DFT results

When As₃O₂₄Sb₅Zn₁₂ (P1) is calculated with optB86b-vdW, the hole eff. mass (directional harmonic avg.) is 2.949 mₑ.
We ran vdW-DF-cx on a neutral Cr monovacancy in Co₂CrZn₂ (I4/mmm) (25-atom cell, from the pure elements) (remark: doubtful: it includes the strain energy of another functional's geometry) and found that its formation energy E_f is 2.84 eV.
We ran PBEsol on As₄Ba₈SSe (F4̄3m) and found that its atomic volume is 43.4 Å3/atom.
We ran PBEsol on a (101̄0) slab of CoFeSi (P6̄2m) (10.1 Å film) and found that its surface energy γ is 2.83 J/m^2.